DFT results

[r²SCAN] hexagonal manganese cobalt silicide Mn₂Co₃Si in P6₃/mmc: magnetic moment = 2.07 μB per atom
[r²SCAN] Zr2MoO6 in C2/m: formation energy from the elements = -3.08 eV per atom
[r²SCAN] monoclinic hafnium zirconium carbide HfZr₂C₂ in C2/c: V/N = 15.5 A^3/atom
[HSE] monoclinic ordered Ba₁.₅Ca₀.₅NF in Cm: calculated direct gap Eg^dir = 2.31 eV